With LAK + Landauer transport, we obtain for the hcp Ru (11-21)[1-100] symmetrical tilt grain boundary containing Mg (substituting for Ru, 2.39 solute atoms per nm²) (remark: the same calculation in r2SCAN missed its lab check on pure metals' clean boundaries; may not be converged) a change in specific resistance relative to the clean grain boundary of 0.186 fΩ m², a specific resistance of 0.584 fΩ m², an average probability of electron reflection of 47.8 % and an area-normalized Landauer conductance of 0.8194 ×10¹⁵ S/m².
With RPBE on r²SCAN geometries, we obtain for gold diffusing by the vacancy mechanism in IrO2 (P4_2/mnm) (on Ir's site, paired with a vacancy of Ir) (remark: the same calculation in r2SCAN missed its lab check; a structure wasn't relaxed in its final electronic state) an activation energy of diffusion at a fixed vacancy concentration of 3.78 eV.